Calculated properties

We ran r2SCAN+rVV10//rev-vdW-DF2 on the reaction Ru(CH2CHCHCH2)(PhEt)* → Ru(cyclo[C(CHCH3)CHCHCHCHCH])(CH2CHCHCH2)* + H* on Ru(0001) precovered with 7.5 H per nm² (1.59 nm² cell, PhEt: ethylbenzene) (remark: the same calculation in rev-vdW-DF2 missed its lab check on clean surfaces' barriers) and found that its activation barrier from the adsorbed reactant is 0.37 eV, its energy of the transition state relative to the gas-phase reactant is -3.25 eV and its energy of the transition state less that on the clean surface, both relative to the gas is 0.20 eV.
When gaseous NFBr2 (name: dibromofluoroamine) is calculated with PBE0-D3(BJ)//ωB97X-D3(BJ) (remark: not checked against measurements), the adiabatic ionization energy is 9.61 eV, the vertical electron affinity is 1.26 eV, the adiabatic electron affinity (the anion is much stretched) is 2.53 eV and the anion vertical detachment energy (the anion is much stretched) is 3.42 eV.
We ran transition-state theory on r2SCAN+rVV10 on the reaction C4H10O3P* + H2O → BuPO3H2 + OH* at a full inhibitor layer of butylphosphonic acid (bound by BuPO3H2 + OH* → PC4H10O3* + H2O; 0.7 per nm²) on methylated a-SiO2 representing SiOCH, with surface densities of 2.8 nm⁻² for Si-CH3 and 1.4 nm⁻² for OH (lateral cell area 1.45 nm², under 10 Pa of gas) (remark: this method missed its lab check on layers' densities and losses; one patch of a glass that a learned potential made; the products lie above the transition state; the saddle covers only an earlier part of the step; the slab may have a lower form) and found that its Arrhenius activation energy of the reaction from the adsorbed state (250 °C) is 0.62 eV, its log10 of the prefactor of the reaction from the adsorbed state in s⁻¹ (250 °C) is 12.0, its log10 of the rate constant of the reaction from the adsorbed state in s⁻¹ (250 °C) is 5.9 and its log10 of the reaction probability per collision (250 °C) is -5.5.
We ran r2SCAN+rVV10 on the band of the torsion of OH bonded to Hf (mixed with the bend of OH bonded to two Hf; the higher in wavenumber of 2 such; one mode per cell) on HfO2 (amorphous, surface OH: 6.7 nm⁻²) (in-plane cell area of 1.2 nm²) (remark: one small patch, and a learned potential made the glass) and found that its share of the named motion in the band is 64 %.